Calculated properties

With HSE06 on r2SCAN geometries, we obtain for an O atom (neighbours Ga at 1.85 Å (which has 4 O), Ga at 1.91 Å (5 O), In at 2.10 Å (5 O); 3.71 Å from the defect) at an O vacancy holding one H (charge -1; as H on metal; the missing O was bonded to 1 In and 2 Ga; nearest metals Ga at 1.7 Å, In at 1.8 Å, Ga at 2.2 Å, Ga at 3.2 Å and Ga at 3.3 Å) in amorphous indium gallium oxide with an atomic In:Ga ratio of 1:5 (remark: such values missed their lab check; a learned potential made the glass; metals trap two of the electrons, and in HSE06 such forms are almost never as stable as charge +1; the sign means little, as η is near 1) a ¹⁷O quadrupole coupling C_Q (eQV_zz/h) of 3.67 MHz and a quadrupolar asymmetry of 0.96.